Computed values

am-InGaZnO4, O atom (bonded to 2 In, 1 Ga and 1 Zn; 3.70 Å from the defect) at interstitial H (charge -1; as H on metal; nearest metals Zn at 1.7 Å, Zn at 1.8 Å, In at 2.2 Å, Zn at 2.5 Å and In at 3.2 Å) by LAK on r2SCAN geometries (remark: such values missed their lab check; a learned potential made the glass; usually not the lowest form at this charge) -> ¹⁷O quadrupolar coupling constant C_Q -2.59 MHz